Crystal & System & Functional & Remark & Initial-state ΔBE(O 1s) vs. the O mean in the defect-free film [eV] & Initial-state oxygen 1s core-electron binding energy minus that of the same atom without the defect [eV] \\
\hline
InGaZnO$_{4}$ (amorphous) & O atom (neighbours Zn at 1.87 Å (which has 4 O), Zn at 1.87 Å (3 O), In at 2.05 Å (5 O); 2.54 Å from the defect) at an O vacancy (charge +2; the missing O was bonded to 1 In, 1 Ga and 1 Zn; nearest metals In at 2.1 Å, Zn at 2.2 Å, Ga at 2.4 Å, Zn at 2.9 Å and Zn at 3.0 Å) & DFT (r2SCAN) & not checked against measurements; a learned potential made the glass; without the cell's charged background, about 0.2 eV higher per unit of positive charge; with the core hole its sign may differ & -0.25 & 0.49 \\